First-principles data

- bare Mo(110), ordered monolayer of the phosphonic acid C11H25O3P (R-PO(OH)2 → RPO3H* + ½ H2, R = undecyl), 3.58 molecules per nm², 1 per cell: r²SCAN+rVV10 on rev-vdW-DF2 geometries (remark: not checked against measurements) average reaction energy per adsorbate (uncoated surface and gas as reference, negative = favourable) -3.66 eV, work function of the bare surface 4.76 eV
- the gas-phase dissociative ionization e⁻ + Hf(NEtMe)3 → Hf(NEtMe)2 + NEtMe⁺ (rearranged) + 2 e⁻: B2GP-PLYP-D3(BJ)//ωB97X-D3(BJ) (remark: not checked against measurements) 0 K thermochemical threshold energy 9.05 eV
- reaction of Si(CH₃)₃-OSi(CH₃)₃ with the OH⁻ ion in water that breaks the Si-O bond, 1 M etchant, 3 more waters treated explicitly, associative channel: ωB97M-V/SMD//B3LYP-D4 (remark: this method missed its lab check) electronic energy of the pre-reaction complex with respect to the separated reactants -32.3 kJ/mol, ΔE‡_el (separated reactants → TS1, Si-O bond formation) 15.3 kJ/mol, ΔE_elec of the intermediate (adduct) vs. separated reactants 7.3 kJ/mol, E_el(TS2, Si–O cleavage) − E_el(separated reactants) 10.2 kJ/mol, electronic energy change from the isolated reactants to the product complex -46.4 kJ/mol
- thermal ALD of Ir on Ir(211) using Ir(CH₂CHCH₂)₃ and O₃, doses: 10 Pa for 2 s then 100 Pa for 10 s, with 5 s purges: a mean-field microkinetic model on optB88-vdW//rev-vdW-DF2 (worse than guessing on published processes) (remark: this model missed its lab check; every site acts as a step edge in the model; the precursor already loosens a ligand as it lands; the model has no sink for the precursor's carbon, so any that stays limits growth; no sign that the precursor is stable; saturation is unsure, as dense layers rebuild the surface; the window has gaps; near this end, the outcome rests on a by-product's vapour pressure, which is very unsure; near this end, growth that counts as self-limited may still rise with the dose) upper temperature limit of the ALD window (scanned from 50 to 400 °C) 300 °C